formula; symmetry; method; result
CdMnBr4; R-3m; r2SCAN+U+rVV10; "G-modulus 10.9 GPa; Young's modulus 28.0 GPa; Poisson coefficient 0.28; volumetric mass density 4.84 g/cm^3; incompressibility K 19.5 GPa; universal anisotropy index A^U 2.1"
Ga3Cu6Y2CaSr6O21; No. 9; r²SCAN; "closest Ga–O contact distance 1.83 Å; closest Cu–O contact distance 1.90 Å; closest Y–O contact distance 2.35 Å; closest Ca–O contact distance 2.42 Å; closest Sr–O contact distance 2.45 Å"
Cd2TeS; P3m1; r2SCAN+rVV10; "n-type DOS effective mass 0.12 m0; conduction band effective density of states Nc at room temperature 1.1e+18 cm^-3; energy separation between the two lowest conduction bands 2.11 eV; effective mass of a hole (m*h) 0.75 m0; mh* (DOS) 1.5 m0; Nv at room temperature 4.8e+19 cm^-3"
NiV7; No. 139; r²SCAN; Curie–Weiss temperature 6.6 K
RbEuGeS4; P21; r2SCAN+rVV10; "closest Ge–S contact distance 2.19 Å; closest Eu–S contact distance 2.85 Å; closest Rb–S contact distance 3.31 Å"
inverse spinel copper(II) gallate; No. 74; r²SCAN; K0 199 GPa
MnCo5MgO12; No. 1; r2SCAN+U+rVV10 shifted to the HSE06 gap; "refractive index n for 589 nm light polarised normal to (001) 2.39; n (λ = 589 nm, E at 10° to a) 3.04; index of refraction at 589 nm along a principal axis tilted 40° from b 3.05"
In2Sn3F8; C2/c; r2SCAN+rVV10; "closest Sn–F contact distance 2.06 Å; closest In–F contact distance 2.34 Å"
CaLi6I8; No. 225; r2SCAN+rVV10; "n-type DOS effective mass 2.2 m0; conduction band effective density of states Nc at room temperature 8e+19 cm^-3; energy separation between the two lowest conduction bands 0.00 eV; effective mass of a hole (m*h) 1.2 m0; mh* (DOS) 4.4 m0; Nv at room temperature 2.3e+20 cm^-3"
C10H14INO3; No. 2; r2SCAN+rVV10; "closest C–H contact distance 1.09 Å; closest C–O contact distance 1.21 Å; closest C–N contact distance 1.39 Å; closest C–I contact distance 2.21 Å"
YMg2CuAu4; R-3m; r²SCAN; "absorption cross section per unit volume of a small sphere in water from 400 to 700 nm 20 μm²/μm³; absorption cross section per unit volume of a small sphere in water from 700 to 1350 nm 3.5 μm²/μm³"
Y8Sn3Te4S; R-3m; r2SCAN+rVV10; "tellurium 5s occupation number per atom 1.6; occupied Te 5s band centre relative to EF -12.50 eV; tellurium 5p occupation number per atom 4.6; occupied Te 5p band centre relative to EF -4.15 eV; sulfur 3p occupation number per atom 4.8; occupied S 3p band centre relative to EF -4.98 eV"
InZnSr2N; No. 11; r2SCAN+rVV10; "average volume of strontium atoms by Bader partitioning 20.5 Å³; average volume of zinc atoms by Bader partitioning 23.0 Å³; average volume of indium atoms by Bader partitioning 43.8 Å³; average volume of nitrogen atoms by Bader partitioning 18.9 Å³"
La2MgIr2; P4/mbm; r²SCAN; "ħω_p 2.10 eV; rms Fermi velocity ⟨v_F²⟩^(1/2) 5.20 ×10⁵ m/s; product of resistivity and mean free path 60.6 ×10⁻¹⁶ Ω m²; lowest Drude plasma frequency 1.43 eV; maximum plasma energy ħω_p 2.37 eV; ρλ along the most favorable axis 49.7 ×10⁻¹⁶ Ω m²"
C2H6O6P2Pu; No. 14; r2SCAN+rVV10; "absolute value of the spin moment μS at the Pu site (SOC included) 3.37 Bohr magnetons; total spin magnetic moment with spin-orbit coupling 3.84 μB per formula unit"
La2CoGeN; P21/m; r²SCAN; "G-modulus 36.4 GPa; Young's modulus 94.7 GPa; Poisson coefficient 0.30; volumetric mass density 6.70 g/cm^3; incompressibility K 79.0 GPa; universal anisotropy index A^U 0.14"
NpTlLiS3; No. 63; r²SCAN; ΔHf -1.46 eV per atom
TiAuF6; No. 2; r2SCAN+U+rVV10; "band gap pressure coefficient -3.7 meV/GPa; calculated bandgap volume deformation potential αV 0.11 eV; calculated direct-gap volume deformation potential aV 0.08 eV; volume dependence of the magnetic moment, ∂ln m/∂ln V 0.00; incompressibility K 28.9 GPa"
Mg6Ir3Zn; C2/m; r²SCAN; absorptive part ε2 of the interband dielectric function averaged from 800 to 2500 nm 30
Mn2I3Br; No. 156; HSE; maximum absolute local magnetic moment on Mn (atomic-sphere integration) 4.62 Bohr magnetons
AgMg2Sc3; No. 123; r²SCAN; "volume dependence of the magnetic moment, ∂ln m/∂ln V 2.56; incompressibility K 59.4 GPa"
Au14PdSb; No. 38; r²SCAN; resistivity–mean free path product along the worst axis 16.3 ×10⁻¹⁶ Ω m²
AlNi15Ti4; No. 123; r²SCAN; "closest Ni–Al contact distance 2.49 Å; Ni–Ni nearest-neighbor distance 2.49 Å; closest Ti–Ni contact distance 2.49 Å"
CoNi3; I4/mmm; r²SCAN; density of states at the Fermi energy 1.17 per eV per atom